Computed values

* Pt₃Au (#15), (001) slab, 4.6 Å film: MACE-MPA-0 (machine-learned potential) γ_surf 1.33 J m-2
* orthorhombic iron ditelluride, (010) slab, 12.3 Å film: PET-OMat-S (machine-learned potential) γ_surf 0.67 J m-2
* B19 TiAu (Pmma), (110) surface, 3.6 Å film: SevenNet-l3i5 (machine-learned potential) γ_surf 1.36 J m-2
* TiFe₃Co₂ (#65), (100) slab, 6.0 Å film: AM05 (remark: doubtful: it includes the strain energy of another functional's geometry) γ_surf 2.84 J m-2
* Li₃In (#139), (100) slab, 8.4 Å film: vdW-DF-cx (remark: doubtful: it includes the strain energy of another functional's geometry) γ_surf 0.71 J m-2
* VNbC₂ (#166), (101̄0) slab, 5.3 Å film: PBE γ_surf 3.10 J m-2
* Si₃C₂Ge (#5), (100) slab, 15.2 Å film: PBE γ_surf 0.88 J m-2
* Ti (titanium) (#225), (110) slab, 18.6 Å film: WC γ_surf 2.23 J m-2 [measured: Ti (phase not stated): mean surface energy = 1.7 J/m² (high temperature, printed temperature unit doubtful)]
* TaNbP2 (Imm2), (100) surface, 8.3 Å film: PET-OMat-S (machine-learned potential) γ_surf 2.59 J m-2
* FeNi₃B₂ (#42), (110) slab, 3.6 Å film: SevenNet-l3i5 (machine-learned potential) γ_surf 2.15 J m-2
* ZrTa₂Si₆ (#21), (001) slab, 13.4 Å film: r2SCAN (remark: doubtful: it includes the strain energy of another functional's geometry) γ_surf 2.45 J m-2
* IrSbTe (#29), (100) slab, 12.8 Å film: revPBE (remark: doubtful: it includes the strain energy of another functional's geometry) γ_surf 0.91 J m-2
* AlTaO₄ (aluminum tantalate) (#12), (100) slab, 5.8 Å film: PBEsol γ_surf 0.74 J m-2
* AgIn (#187), (112̄0) slab, 9.5 Å film: LDA γ_surf 0.72 J m-2
* Ir2Pd2GeSi (P3m1), (11-20) surface, 6.2 Å film: LDA (remark: doubtful: it includes the strain energy of another functional's geometry) γ_surf 2.11 J m-2
* Ga3AsN2 (Cmc21), (010) surface, 8.9 Å film: r2SCAN γ_surf 1.07 J m-2
* NbRu₃Al₂ (#65), (010) slab, 12.7 Å film: PBE (remark: doubtful: it includes the strain energy of another functional's geometry) γ_surf 2.12 J m-2
* NiFe (#166), (101̄0) slab, 3.6 Å film: LDA (remark: doubtful: it includes the strain energy of another functional's geometry) γ_surf 3.18 J m-2
* Pd₅PtGe₃ (#38), (010) slab, 5.8 Å film: PBE (remark: doubtful: it includes the strain energy of another functional's geometry) γ_surf 1.33 J m-2
* Ni₃In₂Bi₂ (#12), (001) slab, 10.4 Å film: PBE γ_surf 0.68 J m-2
* Sr₂HfTiO₆ (#87), (100) slab, 11.3 Å film: PBEsol (remark: doubtful: it includes the strain energy of another functional's geometry) γ_surf 1.16 J m-2
* SrCu₂Sb₂ (#129), (100) slab, 9.2 Å film: PBE γ_surf 0.58 J m-2
* ferroelectric LiTaO3 (R3c), (11-20) surface, 10.3 Å film: PBEsol γ_surf 1.33 J m-2
* HfSiO₄ (hafnium silicate) (#113), (100) slab, 4.5 Å film: revTPSS (remark: doubtful: it includes the strain energy of another functional's geometry) γ_surf 0.36 J m-2
* HfTaN₂ (#187), (112̄0) slab, 9.0 Å film: PET-MAD-S 1.6 (machine-learned potential) γ_surf 2.76 J m-2
* AuO2 (I41/amd), (001) surface, 11.8 Å film: SevenNet-l3i5 (machine-learned potential) γ_surf 1.15 J m-2
* RhSi (rhodium silicide) (#14), (001) slab, 5.1 Å film: PET-MAD-S 1.6 (machine-learned potential) γ_surf 1.56 J m-2
* MgZnO₂ (#123), (110) slab, 8.6 Å film: PBE γ_surf 0.72 J m-2
* MnCuZn₂ (#123), (110) slab, 3.8 Å film: LDA (remark: doubtful: it includes the strain energy of another functional's geometry) γ_surf 2.25 J m-2
* TiNiGe (Pnma), (010) surface, 5.6 Å film: SevenNet-l3i5 (machine-learned potential) γ_surf 1.77 J m-2
* HfNbCN (#160), (112̄0) slab, 4.7 Å film: r2SCAN+rVV10 (remark: doubtful: it includes the strain energy of another functional's geometry) γ_surf 3.49 J m-2
* GaAlSb₂ (#26), (010) slab, 15.0 Å film: PBE (remark: doubtful: it includes the strain energy of another functional's geometry) γ_surf 0.49 J m-2